compound & space group & case & functional & remark & lowest principal value of the elastic dipole tensor for q = +1, EF = E_VBM (positive = expansive) [eV] & intermediate principal value of the force dipole tensor (elastic dipole, positive for dilation of the crystal) in the +1 charge state, EF at the valence band top [eV] & maximum principal elastic dipole, charge +1, EF − E_VBM = 0 (positive for expansion) [eV] \\
\hline
wurtzite BeO & P63mc & B on Be's site, in its lowest form at each charge & r²SCAN & not checked against measurements & -5.3 & -5.3 & 1.2 \\